Simulation summary

## tetragonal LiSrIrIn₄ [P4/mmm, no. 123]
DFT (r2SCAN) results
mass density: 7.27 g/cm3
energy relative to competing phases: 155 meV atom⁻¹
energy of cohesion: 3.21 eV per atom
DOS(E_F): 0.60 per eV per atom

## rhombohedral Cs₂MgMnF₆ [R-3m, no. 166]
r²SCAN+U results
average volume per atom: 16.5 Å³ per atom

## orthorhombic KNiO₂ [Cmcm, no. 63]
r²SCAN+rVV10 results
remark: the magnetic order is undecided
total magnetic moment per atom: 0.25 μB per atom

## trigonal NaSrBiF₆ [P3, no. 143]
hybrid DFT (HSE06) results
calculated E_g^dir: 7.02 eV
mass density: 5.69 g/cm3